compound  symmetry  method  result
ZrICl$_{2}$  Cmcm, #63  r2SCAN+rVV10 shifted to the HSE06 gap  refractive index at 589 nm (along a) 1.96; refractive index at 589 nm (along b) 2.23; refractive index at 589 nm (along c) 0.26
fresnoite-type Na$_{2}$VO(P$_{2}$O$_{7}$)  -  r2SCAN+U shifted to the HSE06 gap  refractive index at 589 nm (across c) 1.60; refractive index at 589 nm (along c) 1.71
Np$_{4}$PuS$_{10}$  I4/m, #87  r2SCAN shifted to the HSE06 gap  refractive index at 589 nm (across c) 3.53; refractive index at 589 nm (along c) 3.42
Sr$_{2}$SnIrO$_{6}$  P2$_{1}$/c, #14  r2SCAN shifted to the HSE06 gap  refractive index at 589 nm (at 16° from c) 0.76; refractive index at 589 nm (along b) 1.28; refractive index at 589 nm (at 52° from a) 3.08
RbAgBiF5  C2/c  r2SCAN shifted to the HSE06 gap  refractive index at 589 nm (at 20° from c) 1.60; refractive index at 589 nm (at 33° from a) 1.63; refractive index at 589 nm (along b) 1.63
BaBi$_{2}$Al$_{4}$O$_{12}$  I4/m, #87  r2SCAN shifted to the HSE06 gap  refractive index at 589 nm (across c) 2.00; refractive index at 589 nm (along c) 2.04
Ruddlesden-Popper Ca$_{2}$MnO$_{4}$  I4$_{1}$/acd, #142  r2SCAN+U shifted to the HSE06 gap  refractive index at 589 nm (across c) 2.34; refractive index at 589 nm (along c) 2.31
Ca3SF3  R-3  r2SCAN shifted to the HSE06 gap  refractive index at 589 nm (across c) 2.51; refractive index at 589 nm (along c) 3.06
C$_{4}$H$_{17}$MnN$_{3}$O$_{10}$S  P$\bar{1}$, #2  r2SCAN+U+rVV10 shifted to the HSE06 gap  refractive index at 589 nm (at 9° from a) 1.50; refractive index at 589 nm (at 25° from b) 1.63; refractive index at 589 nm (at 31° from c) 1.71
MnN  P$\bar{1}$, #2  r2SCAN shifted to the HSE06 gap  refractive index at 589 nm (at 42° from b) 4.20; refractive index at 589 nm (at 48° from b) 4.77; refractive index at 589 nm (at 36° from a) 5.08
Li5Ni4FeO10  C2/m  r2SCAN+U shifted to the HSE06 gap  refractive index at 589 nm (at 38° from c) 2.28; refractive index at 589 nm (at 37° from a) 2.62; refractive index at 589 nm (along b) 2.78
SrInAlF$_{6}$  P312, #149  r2SCAN shifted to the HSE06 gap  refractive index at 589 nm (across c) 1.58; refractive index at 589 nm (along c) 1.55